cyclo-C(CHCH)CHCHCHCHCH_ads at the Mo(321) surface; rev-vdW-DF2; nearest surface Mo distance from adsorbate C 2.20 Å; longest C-C bond length in the adsorbate 1.48 Å